Computed values

| crystal | case | functional | remark | result |
|---|---|---|---|---|
| near-interfacial H_i defect in an a-HfO2/a-InGaZnO4 stack | 1.9 Å into the amorphous InGaZnO4 from interface 1, bonded to 1 O at charge +1, bonded to 1 O at charge -1, Fermi level at the VBM of amorphous InGaZnO4, against H2 molecules | r²SCAN | one site in one model; its depth differs with its charge; not checked against measurements | formation energy (charge +1) -2.31 eV |
| interstitial F in amorphous In-Ga-Zn oxide (In:Ga:Zn = 10:1:1) | at a site where it rests at charge -1 as a fluoride ion, with F bonded to In at 2.19 Å, In at 2.28 Å, In at 2.32 Å, Fermi level at the conduction band minimum, against ½F2 | DD-PBE0 | a learned potential made the glass; not checked against measurements; one site in one model | formation energy (charge -1) -2.62 eV |